Computed values

At the CCSD(T) with measured sublimation enthalpies level, the reaction Rh(acac)(CO)2(g) + 1/2 CH3OH(g) → Rh(s) + Hacac(g) + 1/2 HCHO(g) + 2 CO(g) (Hacac: acetylacetone (enol), acac: acetylacetonate) shows a reaction enthalpy at 298 K of 0.89 eV.
At the ωB97M(2) with measured sublimation enthalpies and rev-vdW-DF2's formation energy of the solid level, the reaction Ti(N(CH3)2)4(g) + SiH4(g) → TiSi(s) + 4 CH3NCH2(g) + 4 H2(g) (remark: the same calculation in ωB97M-V missed its lab check) shows a reaction enthalpy at 298 K of 4.04 eV.
According to ωB97M-V with measured sublimation enthalpies, the reaction CoCp2(g) + 1/3 (CH3)2NNH2(g) → Co(s) + 2 CpH(g) + 2/3 HCN(g) (remark: this method missed its lab check) has a reaction enthalpy at 298 K of -0.06 eV.
At the ωB97M(2) with measured sublimation enthalpies and rev-vdW-DF2's formation energy of the solid level, Mo(C<sub>6</sub>H<sub>6</sub>)<sub>2</sub>(g) + 4 SiH<sub>2</sub>I<sub>2</sub>(g) → MoSi<sub>2</sub>(s) + 2 C<sub>6</sub>H<sub>6</sub>(g) + 2 SiI<sub>4</sub>(g) + 4 H<sub>2</sub>(g) (remark: the same calculation in ωB97M-V missed its lab check) shows a reaction enthalpy at 298 K of -3.03 eV.
At the ωB97M(2) with measured sublimation enthalpies level, the reaction WH2Cp2(g) + 2 NH3(g) → W(s) + 4 C2H4(g) + 2 HCN(g) (remark: the same calculation in ωB97M-V missed its lab check) shows a reaction enthalpy at 298 K of 3.76 eV.
At the ωB97M-V with measured sublimation enthalpies level, the reaction Ir(cod)Cp(g) + 69/2 O3(g) → Ir(s) + 13 CO2(g) + 69/2 O2(g) + 17/2 H2O(g) (cod: 1,5-cyclooctadiene) (remark: this method missed its lab check) shows a reaction enthalpy at 298 K of -140.23 eV.
At the ωB97M-V with measured sublimation enthalpies level, the reaction Al(C2H5)3(g) + 1/2 [Cu(Me-amd)]2(g) → Cu(s) + Al(Me-amd)(C2H5)2(g) + C2H4(g) + 1/2 H2(g) (Me-amd: N,N'-dimethylacetamidinate) (remark: this method missed its lab check) shows a reaction enthalpy at 298 K of -1.27 eV.
According to CCSD(T) with measured sublimation enthalpies, the reaction MoCl4(g) + 2 BH3(g) → Mo(s) + 2 BHCl2(g) + 2 H2(g) has a reaction enthalpy at 298 K of -3.96 eV.
At the ωB97M(2) with measured sublimation enthalpies and rev-vdW-DF2's formation energy of the solid level, the reaction Co(CO)4(g) + 2 SiH3CH3(g) → CoSi2(s) + 4 CO(g) + 2 H2(g) + 2 CH4(g) (remark: the same calculation in ωB97M-V missed its lab check) shows a reaction enthalpy at 298 K of 0.79 eV.
At the CCSD(T) with measured sublimation enthalpies and rev-vdW-DF2's formation energy of the solid level, the balanced reaction 5 Mo(C<sub>6</sub>H<sub>6</sub>)<sub>2</sub> + 6 SiH<sub>3</sub>Cl → Mo<sub>5</sub>Si<sub>3</sub> + 10 C<sub>6</sub>H<sub>6</sub> + 3 SiCl<sub>2</sub> + 9 H<sub>2</sub> (solid Mo<sub>5</sub>Si<sub>3</sub>, all other species gaseous) shows a reaction enthalpy at 298 K of -7.70 eV.
According to ωB97M-V with measured sublimation enthalpies, the reaction Ru(cymene)(chd)(g) → Ru(s) + cymene(g) + C6H6(g) + H2(g) (chd: 1,3-cyclohexadiene, cymene: p-cymene) (remark: this method missed its lab check) has a reaction enthalpy at 298 K of -1.27 eV.
According to ωB97M(2) with measured sublimation enthalpies, the reaction Ni(CH2CHCH2)Cp(g) + 8 NH3(g) → Ni(s) + 8 HCN(g) + 13 H2(g) (remark: the same calculation in ωB97M-V missed its lab check) has a reaction enthalpy at 298 K of 13.96 eV.
At the CCSD(T) with measured sublimation enthalpies and rev-vdW-DF2's formation energy of the solid level, the conversion of 10 gaseous Ti(CH<sub>3</sub>)Cl<sub>3</sub>, 2 gaseous SiHCl<sub>3</sub> and 4 gaseous H<sub>2</sub> into solid TiSi<sub>2</sub>, 9 gaseous TiCl<sub>4</sub> and 10 gaseous CH<sub>4</sub> shows a reaction enthalpy at 298 K of -9.50 eV.
At the ωB97M-V with measured sublimation enthalpies and rev-vdW-DF2's formation energy of the solid level, the reaction 1/2 [RuF5]2(g) + 6 Al(CH3)3(g) → RuAl(s) + 5 Al(CH3)2F(g) + 8 CH3(g) (remark: this method missed its lab check) shows a reaction enthalpy at 298 K of 0.72 eV.
At the ωB97M(2) with measured sublimation enthalpies and rev-vdW-DF2's formation energy of the solid level, the reaction Sc(Me-amd)Cp2(g) + 1/2 Si2Cl6(g) → ScSi(s) + 2 CpH(g) + 2 C2H2(g) + N2(g) + 3 HCl(g) (Me-amd: N,N'-dimethylacetamidinate) (remark: the same calculation in ωB97M-V missed its lab check) shows a reaction enthalpy at 298 K of 9.56 eV.
According to CCSD(T) with measured sublimation enthalpies and rev-vdW-DF2's formation energy of the solid, the reaction 3 Al(CH3CH(CH2)CH3)3(g) + 1/2 [Cu(Me-amd)]2(g) → CuAl2(s) + Al(CH3CH(CH2)CH3)2(Me-amd)(g) + 7 CH3C(CH2)CH3(g) + 7/2 H2(g) (Me-amd: N,N'-dimethylacetamidinate) has a reaction enthalpy at 298 K of 2.27 eV.
At the ωB97M(2) with measured sublimation enthalpies and rev-vdW-DF2's formation energy of the solid level, the reaction 2 Ni(acac)2(g) + 7/2 [Al(N(CH3)2)3]2(g) + 13/2 H2(g) → Ni2Al3(s) + 4 Al(N(CH3)2)2(acac)(g) + 13 HN(CH3)2(g) (acac: acetylacetonate) (remark: the same calculation in ωB97M-V missed its lab check) shows a reaction enthalpy at 298 K of 0.62 eV.
At the CCSD(T) with measured sublimation enthalpies and rev-vdW-DF2's formation energy of the solid level, the reaction WO2Cl2(g) + 5 SiH3N(CH3)2(g) → WSi2(s) + 5 CH3NCH2(g) + SiCl2(g) + 2 SiO(g) + 10 H2(g) shows a reaction enthalpy at 298 K of 8.22 eV.